YAg(SO4)2 (P21/m) was studied in r2SCAN, where its elastic tensor component C44 equals 10.4 GPa, its elastic tensor component C55 equals 18.9 GPa, its elastic tensor component C66 equals 9.4 GPa, its elastic tensor component C15 equals -0.7 GPa, its elastic tensor component C25 equals 9.2 GPa and its elastic tensor component C35 equals 8.3 GPa.

Within r²SCAN+rVV10, Ra₄PoI₅ (Immm, no. 71) is found to have a density of electronic states at ε_F of 0.35 per eV per atom.

AlPd₃Ba₃ (Cmcm, no. 63) was studied in r2SCAN, where its reflectance (λ = 450 nm) equals 40 %, its reflectance (λ = 550 nm) equals 46 %, its reflectance (λ = 633 nm) equals 49 % and its reflectance (λ = 650 nm) equals 50 %.

Within r²SCAN+rVV10, Bi₂Mg₂Ba₂Sb (C2/m, no. 12) is found to have an energy above the convex hull of 107 meV atom⁻¹, a cohesive energy of the solid of 3.12 eV per atom, a calculated density of 5.79 g/cm³ and a ΔH_f (incl. SOC) of -0.830 eV per atom.

MgAlO(AsO4) (C2/c) was studied in r2SCAN, where its shortest As–O bond length equals 1.69 Å, its shortest Al–O bond length equals 1.78 Å and its shortest Mg–O bond length equals 1.92 Å.

Within r²SCAN+U, Sn₂NpTlCl₈ (P1̄, no. 2) is found to have a shortest Sn–Cl bond length of 2.52 Å, a shortest Np–Cl bond length of 2.74 Å and a shortest Tl–Cl bond length of 3.17 Å.

Within r2SCAN, Ta₃Zr₃N (Fd3̄m, no. 227) is found to have a N quadrupolar coupling magnitude of 0.309 MHz and a highest zero-field quadrupole resonance frequency of the N nuclei of 0.232 MHz.

Within r2SCAN, Sn₂NiSc₈ (C2/m, no. 12) is found to have an orbital-resolved DOS at E_F for Sc 3d (eV⁻¹ per Sc atom) of 0.95, an orbital-resolved DOS at E_F for Ni 3d (eV⁻¹ per Ni atom) of 0.43, an orbital-resolved DOS at E_F for Sn 5s (eV⁻¹ per Sn atom) of 0.009 and an orbital-resolved DOS at E_F for Sn 5p (eV⁻¹ per Sn atom) of 0.12.